Calculated properties

| formula | case | theory | remark | isotropic hyperfine interaction with the ²⁹Si nucleus [MHz] | anisotropic part b of the silicon-29 hyperfine interaction (where A∥ = a + 2b) [MHz] |
|---|---|---|---|---|---|
| 4H-SiC | S_C–V_C complex, 4H polytype, charge +1, spin 1/2, on the hexagonal site of C and the quasi-cubic site of C, about Cs symmetry, nucleus: Si with 4 C at 1.87 to 1.90 Å, 3.07 Å from the atom with the most spin, mean of 2 alike | PBEsol on HSE06 geometries | rough, as it's sensitive to the k-mesh; the isotropic part lacks core polarization | -6.59 | -2.51 |
| Si-I | In_Si–Ni_i complex, charge 0, spin 1/2, about Cs symmetry, nucleus: Si with 1 Ni at 2.27 Å and 4 Si at 2.34 to 2.45 Å, 2.27 Å from the atom with the most spin | DD-PBE0 on HSE06 geometries | the isotropic part lacks core polarization | -5.37 | -8.58 |